Within DFT-PBEsol, Cu2AgNi3O6 (C2/m) (remark: doubtful: it relaxed to a cell whose proportions differ from the given one's by over 8%) is found to have a formation enthalpy of -0.72 eV/atom.
The (100) surface plane of FeCuSr2O3S (P4/nmm, tetragonal) (9.6-Å-thick slab) was studied in DFT-PBEsol, where its surface energy per unit area equals 0.89 J/m^2.
Within vdW-DF2, titanium-site gold in TiS2 (I4_1/amd, tetragonal) (1 in every 8 substituted) is found to have a substitutional energy of 5.35 eV.
Hf2ZrC2N (P-3m1) was studied in r2SCAN+SOC, where its DOS within ~0.2 eV of EF equals 0.153 states/eV per atom.